Simulation summary

We ran MACE-MPA-0 (machine-learned potential) on a neutral S vacancy (site 3 of 5) in Cd3Zn3S5Se (P3m1) (36-atom cell, from the pure elements) and found that its ΔE$_{f}$ is 3.05 eV.
When a neutral Nb vacancy in C11b NbSi2 (I4/mmm) (27-atom cell, Si-rich) is calculated with DFT (LDA), the ΔE$_{f}$ is 3.09 eV.
We ran SevenNet-l3i5 (machine-learned potential) on a neutral H interstitial in Hf3TiO8 (I-42m) (24-atom cell, from the pure elements) and found that its ΔE$_{f}$ is 1.58 eV.
When a neutral missing Mg atom (site 3 of 3) in Mg$_{5}$ZnO$_{6}$ (Cmmm) (24-atom supercell, referenced to the pure elements) is calculated with SevenNet-l3i5 (machine-learned potential), the ΔE$_{f}$ is 7.38 eV.
When neutral interstitial Li in ordered Si$_{0.75}$Ge$_{0.25}$O$_{2}$ (C2) (24-atom supercell, referenced to the pure elements) is calculated with RPBE (remark: doubtful: it includes the strain energy of another functional's geometry), the ΔE$_{f}$ is -0.28 eV.
We ran PET-OMat-S (machine-learned potential) on a neutral missing Cu atom in Li$_{2}$CuS$_{2}$ (Pmm2) (30-atom supercell, referenced to the pure elements) and found that its ΔE$_{f}$ is 1.72 eV.
When neutral interstitial Cu in calcium carbodiimide (R$\bar{3}$m) (52-atom supercell, referenced to the pure elements) is calculated with r²SCAN+rVV10 (remark: doubtful: it includes the strain energy of another functional's geometry), the ΔE$_{f}$ is 3.83 eV.
We ran DFT-PBEsol on a neutral Bi-on-Si antisite in Ca$_{6}$BiSiN$_{2}$ (Fm$\bar{3}$m) (40-atom supercell, referenced to the pure elements) and found that its ΔE$_{f}$ is -2.23 eV.
When a neutral missing Sb atom (6-fold site) in Sr$_{3}$Zn$_{4}$Sb$_{4}$ (C2/m) (33-atom supercell, referenced to the pure elements) is calculated with PET-OMAD-S (machine-learned potential), the ΔE$_{f}$ is -0.16 eV.
When a neutral In vacancy (4-fold site) in InGaO3 (Cm) (30-atom cell, from the pure elements) is calculated with r²SCAN+rVV10 (remark: doubtful: it includes the strain energy of another functional's geometry), the ΔE$_{f}$ is 8.26 eV.
When a neutral Ti-on-W antisite (site 2 of 4) in TiW7 (P2/m) (32-atom cell, Ti-rich) is calculated with DFT-r2SCAN (remark: doubtful: it includes the strain energy of another functional's geometry), the ΔE$_{f}$ is 0.01 eV.
When neutral interstitial Li in ordered AlTe$_{0.5}$Se$_{0.5}$ (R3m) (28-atom supercell, referenced to the pure elements) is calculated with PBE+D3(BJ), the ΔE$_{f}$ is -0.29 eV.
We ran DFT-PBE on a neutral lattice vacancy (site 3 of 4) in elemental silicon (P$\bar{1}$) (32-atom supercell, referenced to the pure elements) (remark: doubtful: it includes the strain energy of another functional's geometry) and found that its ΔE$_{f}$ is 2.50 eV.
We ran DFT-PBEsol on a neutral missing Mo atom in cubic perovskite BaMoO$_{3}$ (Pm$\bar{3}$m) (40-atom supercell, referenced to the pure elements) (remark: doubtful: the cell's symmetry or starting geometry may have kept it from a lower structure) and found that its ΔE$_{f}$ is 2.46 eV.
When a neutral bromine-on-chlorine antisite (Br_Cl) (site 1 of 2) in Br3Cl3Ru2 (#38) (32-atom cell, from the pure elements) is calculated with DFT (LDA) (remark: doubtful: it includes the strain energy of another functional's geometry), the ΔE$_{f}$ is 0.15 eV.
We ran DFT-r2SCAN on neutral interstitial He in α-elemental boron (48-atom supercell, referenced to the pure elements) and found that its ΔE$_{f}$ is 1.58 eV.